F_O-doped rutile-type GeO2 (P42/mnm) at 2.08% O-site occupancy (1.5×10^21 cm^-3), periodic charge-neutral doping, pristine r2SCAN lattice constants, SOC not included by r²SCAN (remark: not checked against measurements) -> ΔE_VBM (doped minus undoped, host cores aligned) -0.060 eV, remaining spectral weight at the top of the valence band 98 %, F character of the VBM 0.2 %, EC(doped) − EC(undoped) with the host cores aligned -0.122 eV, retained spectral weight at the conduction band minimum (CBM) 99 %, percentage contribution of fluorine to the conduction band minimum (CBM) 0.5 %